Calculated properties

Within RPBE//r²SCAN+rVV10, the reaction Al(C2H5)2* + F* + C2H6(g) → Al(C2H5)3* + HF(g) at the added Al atom (originally bonded to 5 F) on (01-12) face of α-AlF3 after addition of one AlF3 formula unit (1.92 nm² cell) (remark: not checked against measurements; a state may be metastable) is found to have a ligand uptake energy (negative = exothermic) of 3.06 eV.
The reaction Al* + pyridine(g) → Al(py)* (py = pyridine) at a top Al atom (originally bonded to 2 O and 2 F) on amorphous-phase Al2O3, θ(F) = 7.2 nm⁻² (1.11 nm² cell) was studied in RPBE//r²SCAN+rVV10 (remark: not checked against measurements; one patch of a glass that a learned potential made; the surface is metastable, as it has a lower form), where its ligand uptake energy (negative = exothermic) equals -0.96 eV.
Within HSE06-D3(BJ)//r²SCAN+rVV10, the reaction Hf* + F* + SiBr4(g) → HfBr* + SiFBr3(g) at a top Hf atom (originally bonded to already come out onto the surface, 6.3 Å from its site, and has 6 F) on F-covered monoclinic HfO2(-111), 18.3 F atoms/nm² (in a rebuilt form of the surface, 1.31 nm² cell) (remark: not checked against measurements; the surface has many rebuilt forms, and lower ones may exist; the surface is metastable, as it has a lower form) is found to have a ligand uptake energy (negative = exothermic) of -0.51 eV.